Crystal & System & Functional & Remark & Result \\
\hline
α-cristobalite SiO2(101) with 4.9 single silanols per nm² & reaction O-Si(NMe2)3* + H2O → O-Si(NMe2)2(OH)* + HNMe2 (co-reactant's ligand exchange; following O-H* + Si(NMe2)4 → O-Si(NMe2)3* + HNMe2; the grafted Si is bonded to one O of the surface), 1.63 nm² cell & transition-state theory on rev-vdW-DF2//r2SCAN+rVV10 & r2SCAN+rVV10 missed its lab check on barriers & log_10 k(300 °C) for barrier crossing by the adsorbed reactant (k in s⁻¹) 2.0; log_10 k(400 °C) for barrier crossing by the adsorbed reactant (k in s⁻¹) 3.4 \\
H-passivated Ge(100)-(2×1), each dimer atom bonded to one H & reaction Ge-H* + BCl3 → Ge-Cl* + BHCl2 (ligand's swap with surface hydrogen), surface supercell of 1.28 nm² & transition-state theory on ωB97M-V//r2SCAN+rVV10 with a CCSD(T) cluster correction & not checked against measurements & base-10 logarithm of the rate constant (s⁻¹) at 300 °C, with the adsorbed state as the initial state 7.7; base-10 logarithm of the rate constant (s⁻¹) at 400 °C, with the adsorbed state as the initial state 8.4 \\